Ca2MnTeO6 (space group Fm-3m); PBEsol (remark: not the ground state); net magnetic moment: 0.5 μB per atom
LuScTa2O8 (space group P2); PET-OMAD-S (machine-learned potential); bulk modulus: 133 GPa
L1₂-ordered Pt3Ag, biaxially strained by +2.4% in the (001) plane; vdW-DF3-opt2; lowest optical phonon at the zone centre (negative if imaginary): 101.4 cm⁻¹
K2HfCl2I4 (space group C2/m); r2SCAN; lattice constant a: 12.97 Å; lattice constant b: 8.196 Å; lattice constant c: 8.131 Å; density: 4.087 g/cm³; mean distance to the nearest neighbour: 2.805 Å; β of the conventional cell: 128.3 °
BeCd3Se4 (space group I-42m); HSE06; lowest optical phonon at the zone centre (negative if imaginary): 54.29 cm⁻¹
GaSiTe3 (space group C2/m); HSE06; theoretical band gap: 0.7 eV
Ba4SbICl4 (space group Cm), +1.5% axial strain along [010] at fixed cross-section; PBEsol; theoretical band gap: 1.6 eV
Ba4Zn2BiAsSb2 (space group Pm); PBEsol; lowest optical phonon at the zone centre (negative if imaginary): 42.63 cm⁻¹
AlBN2 (space group Pmn21), biaxially strained by +3% in the (100) plane; AK13; theoretical smallest direct gap: 5.521 eV
V3Mo2 (space group R-3m); r2SCAN (remark: without LO-TO splitting); highest zone-center phonon frequency: 278 cm⁻¹
AuAg2In (space group I4/mmm); r2SCAN; lattice constant a: 4.110 Å; lattice constant c: 8.694 Å; density: 11.93 g/cm³; mean distance to the nearest neighbour: 2.906 Å
ordered Mo1.5W0.5O3 (space group R3); HSE06; formation energy: -1.6 eV per atom
Ta2VN3 (space group P-62c); HSE06; bulk modulus: 322 GPa
Na3Li3TePo2 (space group Imm2), +0.75% uniaxial strain along [001]; PBEsol; volume: 29 Å³ per atom
K2In2As2O (space group C2/m); r2SCAN; highest zone-centre vibration of the computed cell: 585.3 cm⁻¹
BSi2Sb (space group I-42d); PBEsol (remark: without LO-TO splitting); highest zone-center phonon frequency: 703 cm⁻¹
Ga2Al3P3As2 (space group Imm2), at 3 GPa; RS-DDH; theoretical smallest direct gap: 2.182 eV
Ga3Al2P4As (space group R3m); r2SCAN (remark: without LO-TO splitting); highest zone-center phonon frequency: 460 cm⁻¹
CrSnGe (space group I4mm); PET-OMat-S (machine-learned potential); volume: 17 Å³ per atom
chalcopyrite MgSiP2 (space group I-42d), strained +1.5% in shear between [100] and [001]; r2SCAN; mean distance to the nearest neighbour: 2.323 Å; shortest distance from Si to its first shell of neighbours: 2.248 Å; longest distance from Si to its first shell of neighbours: 2.258 Å
CdCN2 (space group R-3m), biaxially strained by +0.8% in the (11-20) plane; r2SCAN; energy relative to the unstrained cell: 0.946 meV/atom; mean in-plane stress, positive in tension: 1.542 GPa
MgSc2Ru (space group P4/mmm); PBEsol; theoretical band gap: 0.0 eV
ZrGa7 (space group Fm-3m); HSE06 (remark: without LO-TO splitting); highest zone-center phonon frequency: 212 cm⁻¹
ordered Ge0.25Sn0.5Si0.25 (space group Cm); HISS (remark: doubtful); theoretical band gap: 0.4 eV